{"compound": "CrRh", "space_group": "Cmmm", "method": "r2SCAN meta-GGA", "average Bader volume of Cr [Å³]": 10.1, "average Bader volume of Rh [Å³]": 16.9}
{"compound": "Ti3Pd2Al3", "space_group": "Immm", "method": "r2SCAN meta-GGA", "absorption cross section per particle volume (C_abs/V) for a small sphere immersed in water, 400 to 700 nm [μm²/μm³]": 16, "absorption cross section per particle volume (C_abs/V) for a small sphere immersed in water, 700 to 1350 nm [μm²/μm³]": 4.5}
{"compound": "Ag3LaSe3", "space_group": "R-3, no. 148", "method": "r2SCAN+rVV10", "shear modulus G [GPa]": 19.8, "tensile modulus [GPa]": 52.3, "Poisson ratio (ν)": 0.32, "mass per unit volume [g/cm^3]": 6.75, "B [GPa]": 48.0, "universal anisotropy index A^U": 0.31}
{"compound": "At5CuLi4", "space_group": "R3m, no. 160", "method": "r2SCAN+rVV10", "main component V_zz of the EFG tensor at Cu [×10²¹ V/m²]": -0.52, "η of the EFG at Cu": 0.00, "Cu quadrupolar coupling constant C_Q (absolute value) [MHz]": 2.76, "highest Cu NQR frequency [MHz]": 1.38}
{"compound": "Cl3H2Zr", "space_group": "P63/mmc, no. 194", "method": "r2SCAN+rVV10", "Zr 4d orbital occupancy per atom": 2.4, "normalized first moment of the occupied Zr 4d projected density of states about E_F [eV]": -4.84, "H 1s orbital occupancy per atom": 1.0, "normalized first moment of the occupied H 1s projected density of states about E_F [eV]": -7.10, "Cl 3p orbital occupancy per atom": 5.3, "normalized first moment of the occupied Cl 3p projected density of states about E_F [eV]": -5.74}
{"compound": "C2S3TeY6", "space_group": "C2/m, no. 12", "method": "r2SCAN meta-GGA", "remark": "metallic, and in good metals electrons carry most of the heat", "B/G ratio": 1.53, "compressional wave velocity [km/s]": 5.72, "transverse elastic wave velocity v_t [km/s]": 3.38, "average sound velocity [km/s]": 3.75, "Debye temperature θ_D [K]": 403, "amorphous limit of the lattice thermal conductivity [W/m·K]": 0.91}
{"compound": "Mg2PtAg", "space_group": "Fm-3m", "method": "r2SCAN meta-GGA", "shear modulus G [GPa]": 36.5, "tensile modulus [GPa]": 97.8, "Poisson ratio (ν)": 0.34, "mass per unit volume [g/cm^3]": 8.81, "B [GPa]": 101, "universal anisotropy index A^U": 3.0}
{"compound": "La3Ag9Ga2", "space_group": "Immm", "method": "r2SCAN meta-GGA", "average net Bader charge per La atom [e]": 1.54, "average net Bader charge per Ag atom [e]": -0.49, "average net Bader charge per Ga atom [e]": -0.09}